DFT results

tetragonal (P42/nmc) HfO2 with Y on 6.25% of the cation sites and compensating vacancies on 1.56% of the O sites, clamped to the polar phase's (001) plane at 0% biaxial strain, in its own lowest orientation, one quasi-random Hf30Y2O63 cell
functional: GGA-PBEsol
remark: the same calculation in r2SCAN+rVV10 missed its lab check; the tetragonal cell is distorted, and is tetragonal only on average; linear only in small fields
average clamped static dielectric constant: 30.3
zero-frequency out-of-plane permittivity, strain-clamped, with in-plane fourfold axis: 32.1
minimum principal static dielectric constant (clamped, constant strain): 22.0
middle principal static relative permittivity at fixed strain: 29.6
ε_max^S (static, largest principal value): 39.2

t-phase ZrO₂ (space group P42/nmc) with 37.5 cation% Ce, zero pressure, one Zr₂₀Ce₁₂O₆₄ SQS
functional: DFT-LDA
remark: the same calculation in r2SCAN+rVV10 missed its lab check
average clamped static dielectric constant: 35.8
minimum principal static dielectric constant (clamped, constant strain): 30.7
middle principal static relative permittivity at fixed strain: 36.8
ε_max^S (static, largest principal value): 39.8

Pca2₁ Hf₀.₅Zr₀.₅O₂ with 6.25% Mg on cation sites, compensated by vacancies on 3.12% of O sites, zero pressure, one Hf₁₅Zr₁₅Mg₂O₆₂ SQS
functional: GGA-PBEsol
average clamped static dielectric constant: 24.3
long-axis (a) static dielectric constant, strain-clamped: 20.8
b-axis static k value at fixed strain: 25.4
static dielectric tensor component ε_33 at fixed strain, with 3 along the polar axis c: 26.6

monoclinic (P21/c) ZrO2 with Gd on 6.25% of the cation sites, Ti on 3.12% of the cation sites and compensating vacancies on 1.56% of the O sites, stress-free, one quasi-random Zr29Gd2TiO63 cell
functional: HSE
average clamped static dielectric constant: 19.6
minimum principal static dielectric constant (clamped, constant strain): 17.1
middle principal static relative permittivity at fixed strain: 20.0
ε_max^S (static, largest principal value): 21.5

tetragonal (P42/nmc) Hf0.5Zr0.5O2 with Sn on 12.5% of the cation sites, stress-free, one quasi-random Hf14Zr14Sn4O64 cell
functional: DFT-LDA
remark: the same calculation in r2SCAN+rVV10 missed its lab check
average clamped static dielectric constant: 57.4
minimum principal static dielectric constant (clamped, constant strain): 19.0
middle principal static relative permittivity at fixed strain: 72.2
ε_max^S (static, largest principal value): 81.0

ZrO₂ in the tetragonal P42/nmc structure with Sr replacing 3.12% of the cations, charge-balanced by vacancies on 1.56% of the O sites, 0% biaxial strain relative to the polar phase's (111) plane, lowest-energy orientation for this phase, one Zr₃₁SrO₆₃ SQS cell
functional: r²SCAN+rVV10
remark: this method missed its lab check
average clamped static dielectric constant: 49.5
static permittivity normal to the film at fixed strain, with its fourfold axis at about 55° to the film's normal: 50.2
minimum principal static dielectric constant (clamped, constant strain): 22.0
middle principal static relative permittivity at fixed strain: 58.9
ε_max^S (static, largest principal value): 67.5

P42/nmc-phase ZrO₂ (tetragonal), on a (111) polar-phase template at +2% epitaxial strain, each phase in its own minimum-energy orientation
functional: r²SCAN+rVV10
remark: this method missed its lab check; functionals disagree widely
average clamped static dielectric constant: 77.5
static permittivity normal to the film at fixed strain, with its fourfold axis at about 55° to the film's normal: 32.8
minimum principal static dielectric constant (clamped, constant strain): 17.5
middle principal static relative permittivity at fixed strain: 43.2
ε_max^S (static, largest principal value): 171.6

P21/c HfO₂ with 6.25% of the cations replaced by Ti, 0% biaxial strain relative to the polar phase's (001) plane, lowest-energy orientation for this phase, one Hf₃₀Ti₂O₆₄ SQS cell
functional: r²SCAN
remark: not checked against measurements
average clamped static dielectric constant: 19.0
out-of-plane static dielectric constant (constant strain, long axis parallel to the film normal, twofold axis perpendicular to it): 15.8
⟨ε_∞⟩: 4.70
minimum principal static dielectric constant (clamped, constant strain): 15.2
middle principal static relative permittivity at fixed strain: 20.7
ε_max^S (static, largest principal value): 21.1

tetragonal (P42/nmc) HfO2 with La on 12.5% of the cation sites, Ce on 6.25% of the cation sites and compensating vacancies on 3.12% of the O sites, stress-free, one quasi-random Hf26La4Ce2O62 cell
functional: r²SCAN
remark: the same calculation in r2SCAN+rVV10 missed its lab check; the tetragonal cell is distorted, and is tetragonal only on average; the cell is held, and may deform if free
average clamped static dielectric constant: 26.6
minimum principal static dielectric constant (clamped, constant strain): 23.8
middle principal static relative permittivity at fixed strain: 26.9
ε_max^S (static, largest principal value): 29.2

perovskite SrTiO3, (001) film clamped to the lattice of BaSnO3, space group Ima2, pseudocubic axes a ≤ b, single domain at 0 K and fixed strain
functional: r²SCAN+rVV10 with PBEsol's Born charges and ε∞
remark: this method missed its lab check; the cell is polar, so this may be a frozen ferroelectric's response; omits the quantum motion that keeps real SrTiO3 non-polar
average static dielectric constant: 30.4
out-of-plane static dielectric constant: 35.3
ε_a(0): 27.8
static dielectric tensor component ε_bb: 27.9
static dielectric constant along c: 35.3

TiO₂ with a rutile-type crystal structure, (110) film clamped to the lattice of MoO2, space group Imma, the ideal rutile cell's axes a ≤ b, single domain at 0 K and fixed strain
functional: GGA-PBEsol
remark: the same calculation in r2SCAN+rVV10 missed its lab check; undoped rutile TiO2 comes out much too soft
average static dielectric constant: 74.6
out-of-plane static dielectric constant: 82.9
ε_a(0): 59.8
static dielectric tensor component ε_bb: 59.8
static dielectric constant along c: 104

polar orthorhombic ZrO₂ (space group 29) with a cation-site Ce fraction of 12.5%, (111) thin film under +2% biaxial strain, one quasirandom Zr₂₈Ce₄O₆₄ supercell
functional: r²SCAN
remark: not checked against measurements
average clamped static dielectric constant: 32.3
static dielectric constant perpendicular to the film plane at constant strain: 30.8
⟨ε_∞⟩: 5.27
long-axis (a) static dielectric constant, strain-clamped: 24.7
b-axis static k value at fixed strain: 34.2
static dielectric tensor component ε_33 at fixed strain, with 3 along the polar axis c: 38.2

Pca2₁ ZrO₂ with 3.12% Pb on cation sites, compensated by vacancies on 1.56% of O sites, zero pressure, one Zr₃₁PbO₆₃ SQS
functional: DFT-LDA
average clamped static dielectric constant: 25.1
long-axis (a) static dielectric constant, strain-clamped: 21.9
b-axis static k value at fixed strain: 26.5
static dielectric tensor component ε_33 at fixed strain, with 3 along the polar axis c: 27.0

Sn-substituted perovskite BaTiO₃ (6 Sn on Ti sites per 8 formula units), 1 SQS cell, unstressed, sp. gr. P4mm, a_pc ≤ b_pc ≤ c_pc, monodomain, 0 K, const. strain
functional: GGA-PBEsol
remark: the same calculation in r2SCAN+rVV10 missed its lab check
average static dielectric constant: 27.1
ε_a(0): 29.4
static dielectric tensor component ε_bb: 29.4
static dielectric constant along c: 22.4

Pca2₁ Hf₀.₅Zr₀.₅O₂ with 12.5% Y on cation sites, compensated by vacancies on 3.12% of O sites, (001) thin film under 0% biaxial strain, one quasirandom Hf₁₄Zr₁₄Y₄O₆₂ supercell
functional: GGA-PBEsol
remark: not checked against measurements
average clamped static dielectric constant: 25.6
static dielectric constant perpendicular to the film plane at constant strain: 29.5
⟨ε_∞⟩: 5.14
long-axis (a) static dielectric constant, strain-clamped: 21.6
b-axis static k value at fixed strain: 25.8
static dielectric tensor component ε_33 at fixed strain, with 3 along the polar axis c: 29.5

lanthanum and fluorine co-doped monoclinic ZrO₂ (P21/c) with cation-site and anion-site dopant fractions of 3.12% and 1.56% respectively, zero pressure, one Zr₃₁LaO₆₃F SQS
functional: GGA-PBEsol
average clamped static dielectric constant: 20.9
minimum principal static dielectric constant (clamped, constant strain): 17.4
middle principal static relative permittivity at fixed strain: 21.5
ε_max^S (static, largest principal value): 23.7

ZrO₂ in the tetragonal P42/nmc structure with Ba replacing 3.12% of the cations, charge-balanced by vacancies on 1.56% of the O sites, 0% biaxial strain relative to the polar phase's (001) plane, lowest-energy orientation for this phase, one Zr₃₁BaO₆₃ SQS cell
functional: GGA-PBEsol
remark: the same calculation in r2SCAN+rVV10 missed its lab check; the tetragonal cell is distorted, and is tetragonal only on average; linear only in small fields; the atoms moved further after the cell was relaxed, which leaves some stress
average clamped static dielectric constant: 45.4
zero-frequency out-of-plane permittivity, strain-clamped, with in-plane fourfold axis: 58.0
minimum principal static dielectric constant (clamped, constant strain): 23.2
middle principal static relative permittivity at fixed strain: 53.8
ε_max^S (static, largest principal value): 59.1

Pca2_1 ZrO₂:(Y,Ga) with 6.25% Y and 6.25% Ga on the cation sublattice and 3.12% charge-compensating V_O on the O sublattice, zero pressure, one Zr₂₈Y₂Ga₂O₆₂ SQS
functional: HSE
remark: the polar phase is strongly distorted; linear only in small fields
average clamped static dielectric constant: 29.6
long-axis (a) static dielectric constant, strain-clamped: 20.5
b-axis static k value at fixed strain: 26.9
static dielectric tensor component ε_33 at fixed strain, with 3 along the polar axis c: 41.4

polar o-phase HfO₂ with Si replacing 12.5% of the cations plane by plane, in adjacent cation planes normal to its a axis, relaxed lattice, Hf₂₈Si₄O₆₄ simulation cell
functional: GGA-PBEsol
average clamped static dielectric constant: 23.1
long-axis (a) static dielectric constant, strain-clamped: 19.2
b-axis static k value at fixed strain: 24.6
static dielectric tensor component ε_33 at fixed strain, with 3 along the polar axis c: 25.5

Pca2₁ ZrO₂ with 12.5% Sb on cation sites, compensated by vacancies on 3.12% of O sites, zero pressure, one Zr₂₈Sb₄O₆₂ SQS
functional: HSE
average clamped static dielectric constant: 35.9
long-axis (a) static dielectric constant, strain-clamped: 24.0
b-axis static k value at fixed strain: 33.2
static dielectric tensor component ε_33 at fixed strain, with 3 along the polar axis c: 50.4

rutile TiO2, (001) film at -3% biaxial strain, space group P42/mnm, the ideal rutile cell's axes a ≤ b, single domain at 0 K and fixed strain
functional: r²SCAN+rVV10 with PBEsol's Born charges and ε∞
remark: this method missed its lab check; undoped rutile TiO2 comes out much too soft
average static dielectric constant: 183
out-of-plane static dielectric constant: 239
ε_a(0): 155
static dielectric tensor component ε_bb: 155
static dielectric constant along c: 239

anatase-phase TiO₂ in which germanium replaces 5 of the titanium atoms in 8 formula units, P2, one SQS relaxed to σ_ij = 0, ideal anatase frame with a ≤ b, single domain, 0 K, constant strain
functional: DFT-LDA
remark: the same calculation in r2SCAN+rVV10 missed its lab check
average static dielectric constant: 16.3
ε_a(0): 17.8
static dielectric tensor component ε_bb: 17.8
static dielectric constant along c: 13.5

a (110) superlattice of perovskite SrTiO3 and LaScO3, 1 and 1 cation planes in turn, stress-free, space group P21, pseudocubic axes a ≤ b, single domain at 0 K and fixed strain
functional: r²SCAN+rVV10 with PBEsol's Born charges and ε∞
remark: this method missed its lab check; the cell is polar, so this may be a frozen ferroelectric's response; omits the quantum motion that keeps real SrTiO3 non-polar
average static dielectric constant: 42.8
static permittivity ε_⊥ perpendicular to the layers: 53.6
ε_a(0): 41.9
static dielectric tensor component ε_bb: 42.8
static dielectric constant along c: 43.6

TiO₂ with a rutile-type crystal structure, (001) thin film under 25% of the strain needed to match the RhO₂ lattice, space group P42/mnm, parent rutile axes a ≤ b, single-domain state at 0 K, strain held fixed
functional: r²SCAN+rVV10 with PBEsol's Born charges and ε∞
remark: this method missed its lab check; functionals disagree over twofold along one direction; undoped rutile TiO2 comes out much too soft
average static dielectric constant: 263
out-of-plane static dielectric constant: 355
ε_a(0): 216
static dielectric tensor component ε_bb: 216
static dielectric constant along c: 355

SrTiO₃ perovskite, (111) film at +1% biaxial strain, space group Cc, pseudocubic axes a ≤ b ≤ c, single domain at 0 K and fixed strain
functional: DFT-LDA
remark: the same calculation in r2SCAN+rVV10 missed its lab check; a very soft mode makes the permittivity uncertain normal to the film; functionals disagree over twofold along one direction; functionals disagree on how polar it is; the cell is polar, so this may be a frozen ferroelectric's response; omits the quantum motion that keeps real SrTiO3 non-polar
average static dielectric constant: 910
out-of-plane static dielectric constant: 1210
ε_a(0): 1160
static dielectric tensor component ε_bb: 790
static dielectric constant along c: 790

defective anatase TiO₂ (16 f.u. cell, 4 Ti → Ta, 1 Ti vacancy), minimum-energy configuration among those examined, no residual stress, sp. gr. P4̄m2, anatase parent-cell axes (a ≤ b), monodomain at constant strain and 0 K
functional: r²SCAN+rVV10 with PBEsol's Born charges and ε∞
remark: this method missed its lab check; functionals disagree over twofold along one direction; functionals disagree on whether it's polar
average static dielectric constant: 82.6
ε_a(0): 112
static dielectric tensor component ε_bb: 112
static dielectric constant along c: 23.3

Gd-doped monoclinic Hf₀.₅Zr₀.₅O₂ (P21/c) with Gd on 6.25% of cation sites and charge-compensating vacancies on 1.56% of O sites, +2% biaxial strain relative to the polar phase's (111) plane, lowest-energy orientation for this phase, one Hf₁₅Zr₁₅Gd₂O₆₃ SQS cell
functional: DFT-LDA
remark: not checked against measurements
average clamped static dielectric constant: 19.3
static permittivity normal to the film at fixed strain, with its long axis at about 55° to the film's normal, its twofold axis at about 55° to the film's normal and the normal within its obtuse angle: 19.7
⟨ε_∞⟩: 5.22
minimum principal static dielectric constant (clamped, constant strain): 16.5
middle principal static relative permittivity at fixed strain: 20.4
ε_max^S (static, largest principal value): 20.9

P42/nmc-phase HfO₂ (tetragonal), on a (111) polar-phase template at 0% epitaxial strain, each phase in its own minimum-energy orientation
functional: r²SCAN+rVV10
remark: this method missed its lab check; functionals disagree widely
average clamped static dielectric constant: 82.9
static permittivity normal to the film at fixed strain, with its fourfold axis at about 55° to the film's normal: 99.1
minimum principal static dielectric constant (clamped, constant strain): 16.7
middle principal static relative permittivity at fixed strain: 89.8
ε_max^S (static, largest principal value): 142.0

Pca2₁ HfO₂ with 6.25% La on cation sites, compensated by vacancies on 1.56% of O sites, (001) thin film under +1% biaxial strain, one quasirandom Hf₃₀La₂O₆₃ supercell
functional: r²SCAN+rVV10
remark: not checked against measurements
average clamped static dielectric constant: 23.0
static dielectric constant perpendicular to the film plane at constant strain: 23.8
⟨ε_∞⟩: 4.70
long-axis (a) static dielectric constant, strain-clamped: 20.6
b-axis static k value at fixed strain: 24.7
static dielectric tensor component ε_33 at fixed strain, with 3 along the polar axis c: 23.8

polar o-HfO₂ co-doped with cation-site Y (12.5%) and anion-site F (6.25%), zero pressure, one Hf₂₈Y₄O₆₀F₄ SQS
functional: DFT-LDA
average clamped static dielectric constant: 20.2
long-axis (a) static dielectric constant, strain-clamped: 18.4
b-axis static k value at fixed strain: 21.4
static dielectric tensor component ε_33 at fixed strain, with 3 along the polar axis c: 20.8

(Al,Gd):Hf₀.₅Zr₀.₅O₂, tetragonal P42/nmc, 6.25% Al plus 6.25% Gd cation-site substitution with compensating vacancies on 3.12% of O sites, zero pressure, one Hf₁₄Zr₁₄Al₂Gd₂O₆₂ SQS
functional: GGA-PBEsol
remark: the same calculation in r2SCAN+rVV10 missed its lab check; the tetragonal cell is distorted, and is tetragonal only on average
average clamped static dielectric constant: 28.7
minimum principal static dielectric constant (clamped, constant strain): 25.4
middle principal static relative permittivity at fixed strain: 28.2
ε_max^S (static, largest principal value): 32.5

Pca2₁ HfO₂ with 6.25% Gd on cation sites, compensated by vacancies on 1.56% of O sites, (111) thin film under +3% biaxial strain, one quasirandom Hf₃₀Gd₂O₆₃ supercell
functional: r²SCAN+rVV10
remark: not checked against measurements
average clamped static dielectric constant: 27.2
static dielectric constant perpendicular to the film plane at constant strain: 24.9
⟨ε_∞⟩: 4.66
long-axis (a) static dielectric constant, strain-clamped: 20.7
b-axis static k value at fixed strain: 28.3
static dielectric tensor component ε_33 at fixed strain, with 3 along the polar axis c: 32.6